First-principles data

1. aluminum arsenide AlAs: GFN1-xTB (tight binding) highest Γ-point phonon frequency of the simulation cell 352.3 cm^-1
2. ordered AgI0.5Br0.5 (P4/mmm): r2SCAN meta-GGA highest Γ-point phonon frequency of the simulation cell 120.2 cm^-1
3. lithium silver gallium telluride LiAgGa2Te4 (I-4): GGA-PBEsol highest Γ-point phonon frequency of the simulation cell 333.1 cm^-1, mixing energy relative to AgGaTe2 and LiGaTe2 in the I-42d structure 0.010 meV per atom
4. gallium antimonide GaSb: r2SCAN meta-GGA highest Γ-point phonon frequency of the simulation cell 221.9 cm^-1
5. ordered Al0.75Ga0.25As (P-43m): PBEsol+D3(BJ) highest Γ-point phonon frequency of the simulation cell 385.1 cm^-1, mixing energy relative to GaAs and AlAs in the F-43m structure 2.702 meV per atom
6. scandium indium gallium oxide Sc2InGaO6 (R3): r2SCAN meta-GGA highest Γ-point phonon frequency of the simulation cell 649.7 cm^-1, mixing energy relative to ScInO3 and ScGaO3 in the R3c structure 12.29 meV per atom
7. ZnMg5Hg4S4Te6 (Pm): SevenNet-l3i5+D3(BJ) (machine-learned potential) highest Γ-point phonon frequency of the simulation cell 298.5 cm^-1, mixing energy relative to Hg2Zn3S2Te3 and Hg2Mg3S2Te3 in the Cm structure -8.099 meV per atom
8. CuPt-ordered Ga0.5Al0.5As (R3m): GGA-PBE highest Γ-point phonon frequency of the simulation cell 366.2 cm^-1
9. Cd4S3Se (Amm2): PBE+D3 highest Γ-point phonon frequency of the simulation cell 284.1 cm^-1
10. ordered Mg0.75Zn0.25O (Pm-3m): r2SCAN meta-GGA highest Γ-point phonon frequency of the simulation cell 532.2 cm^-1, mixing energy relative to MgO and ZnO in the Fm-3m structure -3.340 meV per atom
11. NbBiCs4Br3Cl9 (Cm): MACE-MPA-0 (machine-learned potential) (remark: doubtful: it relaxed to a cell whose proportions differ from the given one's by over 8%) highest Γ-point phonon frequency of the simulation cell 335.4 cm^-1, mixing energy relative to Cs4BiNbBr12 and Cs4BiNbCl12 in the R-3m structure 1.948 meV per atom
12. HfO2 (P42/nmc): revPBE highest Γ-point phonon frequency of the simulation cell 690.3 cm^-1